Computed values

[DFT (LDA)] HfZr2SnS8 (P3m1), Cl substituting for S (site 1 of 8), 1 in 24: calculated widest gap near the Fermi level = 0.522 eV, calculated gap between filled and empty levels = 0.000 eV
[DFT-r2SCAN] Au2BrI (P42cm), sheet, 1 layer: calculated band gap = 2.06 eV
[DFT-r2SCAN] Sr2InGa3S8 (P222): volume = 24.4 Å³/atom
[DFT-HSE06] hafnium tantalum carbide (Hf2Ta2C3) (R3m), (11-20) facet, 8.0 Å thick film: calculated band gap = 0.00 eV
[DFT-PBEsol] Au3SnBi3 intermetallic, slab cut parallel to the (10-11) plane, roughly 14 angstroms thick, using the ordered phase's crystallographic axes, outermost bismuth atoms replaced by arsenic: mean distance to the nearest neighbour = 2.707 Å, height between the outermost atoms = 10.65 Å, distance from a replaced site to the nearest atom of the rest of the film = 2.496 Å
[DFT-r2SCAN] CdAs2 (I4122), Ag substituting for As, 1 in 16: substitution energy = 1.84 eV
[DFT-r2SCAN] ScFeAl5 intermetallic (P4/mmm), substitutional Os on the Fe site, on 1 of 4 sublattice sites: substitution energy = -1.09 eV
[r²SCAN+SOC] HfTaB4 (P6/mmm), (11-20) surface, 6.2 Å film: calculated band gap = 0.00 eV
[DFT-HSE06] Ti3AuAl2 intermetallic (Cmmm), (100) facet, 5.8 Å thick film: calculated band gap = 0.00 eV
[DFT-HSE06] Ca2CuN2 (I4/mmm), neutral Cu-on-Ca antisite, 25-atom cell: density of states within about 0.4 eV of the Fermi level = 0.401 states/eV per atom
[PET-OMat-S (machine-learned potential)] Ge9Si5 (Cm), P substituting for Si (site 2 of 5), 1 in 15: substitution energy = 0.14 eV
[optB88-vdW] SrCaIrRh3 intermetallic (R3m): calculated band gap = 0.00 eV